Calculated properties

Task: estimate the ωB97M-V/SMD//B3LYP-D4 with no outer waters result for aqueous [Co(NH3)6]²⁺ (octahedral, quartet).
Answer: q_IAO(Co) 1.36 e, average net charge per ammonia ligand from IAO population analysis 0.11 e, IAO charge on the most positive H 0.324 e and spin population on Co 2.76

Q: What does ωB97M-V/SMD//B3LYP-D4 with no outer waters give for [Co(NH₃)₆]³⁺ in aqueous solution (octahedral, S = 0)?
A: The q_IAO(Co) is 1.31 e, the average net charge per ammonia ligand from IAO population analysis is 0.28 e and the IAO charge on the most positive H is 0.350 e.

Task: estimate the ωB97M-V/SMD//B3LYP-D4 with no outer waters result for [Co(NH₃)₄(OH)(H₂O)]²⁺ in aqueous solution (octahedral, S = 0).
Answer: q_IAO(Co) 1.36 e, average net charge per ammonia ligand from IAO population analysis 0.27 e, IAO charge on the water ligand 0.16 e, IAO partial charge of the OH ligand -0.62 e and IAO charge on the most positive H 0.441 e

Task: estimate the ωB97M-V/SMD//B3LYP-D4 with no outer waters result for [CoCl₂(H₂O)₄] (solvent: water) (octahedral, S = 3/2).
Answer: q_IAO(Co) 1.35 e, mean partial charge per chlorine ligand in the intrinsic atomic orbital basis -0.82 e, average IAO charge per water ligand 0.07 e, IAO charge on the most positive H 0.429 e and spin population on Co 2.78

Q: What does ωB97M-V/SMD//B3LYP-D4 with no outer waters give for aqueous [CoCl3(H2O)3] (octahedral, singlet)?
A: The q_IAO(Co) is 1.27 e, the mean partial charge per chlorine ligand in the intrinsic atomic orbital basis is -0.60 e, the average IAO charge per water ligand is 0.18 e and the IAO charge on the most positive H is 0.443 e.

Q: What does ωB97M-V/SMD//B3LYP-D4 with no outer waters give for CoCl₃(OH)²⁻ (aq) (tetrahedral, quartet)?
A: The q_IAO(Co) is 1.25 e, the mean partial charge per chlorine ligand in the intrinsic atomic orbital basis is -0.82 e, the IAO partial charge of the OH ligand is -0.80 e, the IAO charge on the most positive H is 0.365 e and the spin population on Co is 2.73.

Q: What does ωB97M-V/SMD//B3LYP-D4 with no outer waters give for aqueous [Co(H2NSO3)(H2O)5]⁺ (octahedral, quartet, ligand bound by 1 amide N; ligand, in any protonation state: sulfamate)?
A: The q_IAO(Co) is 1.43 e, the IAO charge on the H₂NSO₃ ligand is -0.77 e, the average IAO charge per water ligand is 0.07 e, the IAO charge on the most positive H is 0.435 e and the spin population on Co is 2.80.

Task: estimate the ωB97M-V/SMD//B3LYP-D4 with no outer waters result for [Co(C₃H₄N₂)(OH)(H₂O)₄]²⁺ in aqueous solution (octahedral, singlet, ligand bound by 1 ring N, protonated at ring N; ligand, in any protonation state: pyrazole).
Answer: q_IAO(Co) 1.45 e, intrinsic atomic orbital charge on the pyrazole ligand 0.28 e, average IAO charge per water ligand 0.20 e, IAO partial charge of the OH ligand -0.52 e and IAO charge on the most positive H 0.452 e